Compound & Symmetry & System & Functional & Remark & Result \\
\hline
antiperovskite La$_{3}$InN & Pm$\bar{3}$m, no. 221 & -3% biaxial (001) strain at constant perpendicular cell length & r²SCAN & without LO-TO splitting & highest Γ-point phonon frequency 346 cm-1 \\
LiMn$_{4}$Ni$_{3}$O$_{12}$ & R$\bar{3}$, no. 148 & - & PBE+U & - & E$_{form}$ -1.55 eV per atom \\
WVAs$_{2}$Cl$_{2}$ & P$\bar{6}$m2, no. 187 & pressure: 4 GPa & PBE+D3(BJ) & - & volume 16.4 Å³/atom \\
ordered Sn$_{0.5}$Si$_{0.5}$C & P3m1, no. 156 & - & PET-MAD-S 1.6 (machine-learned potential) & - & K$_{0}$ 174 GPa \\